formula	symmetry	method	electron band mass [m₀]
InAlB2N4	I-42m	GGA-PBEsol	0.34